DFT results

hybrid DFT (HSE06) gives Zn$_5$Se$_4$Te in I$\bar{4}$m2, tetragonal ((100) in-plane biaxial strain of -1%) a minimum optical phonon frequency ω$_{min}$ at the Γ point (imaginary modes negative) of 47.89 cm^-1.
PET-MAD-S 1.6 (machine-learned potential) predicts that CaLaIn$_4$ in Imm2, orthorhombic (remark: without LO-TO splitting) has an ω$_{max}$(Γ) of 164 cm^-1.
HISS predicts that CuAg$_2$In in I4/mmm, tetragonal has a minimum optical phonon frequency ω$_{min}$ at the Γ point (imaginary modes negative) of 82.75 cm^-1.
DFT (r2SCAN) predicts that MgTiF$_6$ (magnesium hexafluorotitanate) in R$\bar{3}$, rhombohedral (remark: without LO-TO splitting) has an ω$_{max}$(Γ) of 678 cm^-1.